DFT results

Ag2CdGeS2Se2 (space group C2, no. 5) / PET-MAD-S 1.6 (machine-learned potential) / shear modulus (Hill average): 13.94 GPa / Young's modulus (Hill average): 38.29 GPa / highest zone-centre vibration of the computed cell: 347.5 cm⁻¹ / Poisson's ratio (Hill average): 0.373 / longitudinal speed of sound in a polycrystal: 3.616 km/s / transverse speed of sound in a polycrystal: 1.627 km/s
SnN2 (space group Pa-3, no. 205) / DFT-r2SCAN / shear modulus (Hill average): 158.6 GPa / Young's modulus (Hill average): 380.8 GPa / elastic constant C11: 413.8 GPa / elastic constant C12: 111.3 GPa / elastic constant C44: 163.6 GPa
Cs2AuAs (space group Cmcm, no. 63) / PET-MAD-S 1.6 (machine-learned potential) / shear modulus (Hill average): 7.08 GPa / Young's modulus (Hill average): 18.65 GPa / Poisson's ratio (Hill average): 0.316 / longitudinal speed of sound in a polycrystal: 2.097 km/s / transverse speed of sound in a polycrystal: 1.087 km/s / elastic Debye temperature: 108.5 K
Zr2Cu3Ga (space group R-3m, no. 166) / PET-OMat-S (machine-learned potential) / shear modulus (Hill average): 51.57 GPa / Young's modulus (Hill average): 134.7 GPa / elastic constant C11: 197.7 GPa / elastic constant C12: 82.60 GPa / elastic constant C13: 75.39 GPa / elastic constant C33: 180.4 GPa
TlKF2 (space group R-3m, no. 166) / PET-MAD-S 1.6 (machine-learned potential) / shear modulus (Hill average): 15.56 GPa / Young's modulus (Hill average): 40.68 GPa / elastic constant C11: 53.80 GPa / elastic constant C12: 22.11 GPa / elastic constant C13: 28.93 GPa / elastic constant C33: 49.78 GPa
AgAl2S3I (space group Cm, no. 8) / MACE-MPA-0+D3(BJ) (machine-learned potential) / shear modulus (Hill average): 17.50 GPa / Young's modulus (Hill average): 46.41 GPa / Poisson's ratio (Hill average): 0.326 / longitudinal speed of sound in a polycrystal: 4.231 km/s / transverse speed of sound in a polycrystal: 2.148 km/s / elastic Debye temperature: 248.2 K
anti-CdI2-type Ti2O / PET-OMAD-S (machine-learned potential) / shear modulus (Hill average): 102.7 GPa / Young's modulus (Hill average): 258.8 GPa / elastic constant C11: 330.0 GPa / elastic constant C12: 72.07 GPa / elastic constant C13: 124.8 GPa / elastic constant C33: 315.6 GPa
CsNaK4I6 (space group C2/m, no. 12) / PET-OMAD-S+D3(BJ) (machine-learned potential) / shear modulus (Hill average): 6.47 GPa / Young's modulus (Hill average): 16.81 GPa / highest zone-centre vibration of the computed cell: 141.2 cm⁻¹ / energy of mixing from NaK2I3 and CsK2I3 in the P-3m1 structure: 11.98 meV/atom / Poisson's ratio (Hill average): 0.299 / longitudinal speed of sound in a polycrystal: 2.462 km/s
PtPdCoNi3 (space group R3m, no. 160) / PET-OMat-S (machine-learned potential) / shear modulus (Hill average): 66.92 GPa / Young's modulus (Hill average): 178.7 GPa / highest zone-centre vibration of the computed cell: 381.9 cm⁻¹ / Poisson's ratio (Hill average): 0.335 / longitudinal speed of sound in a polycrystal: 4.758 km/s / transverse speed of sound in a polycrystal: 2.369 km/s
MgAgSn (space group F-43m, no. 216) / PET-OMat-S (machine-learned potential) / shear modulus (Hill average): 15.70 GPa / Young's modulus (Hill average): 42.88 GPa / elastic constant C11: 68.27 GPa / elastic constant C12: 45.56 GPa / elastic constant C44: 19.50 GPa / Poisson's ratio (Hill average): 0.365
CsAlSeS (space group Ama2, no. 40) / PET-OMAD-S (machine-learned potential) / shear modulus (Hill average): 6.72 GPa / Young's modulus (Hill average): 17.37 GPa / highest zone-centre vibration of the computed cell: 490.9 cm⁻¹ / energy of mixing from CsAlS2 and CsAlSe2 in the Ama2 structure: -7.306 meV/atom / Poisson's ratio (Hill average): 0.293 / longitudinal speed of sound in a polycrystal: 2.665 km/s
LiAgSe (space group Cmme) / MACE-MPA-0 (machine-learned potential) / shear modulus (Hill average): 8.07 GPa / Young's modulus (Hill average): 22.34 GPa / Poisson's ratio (Hill average): 0.385 / longitudinal speed of sound in a polycrystal: 3.015 km/s / transverse speed of sound in a polycrystal: 1.306 km/s / elastic Debye temperature: 155.2 K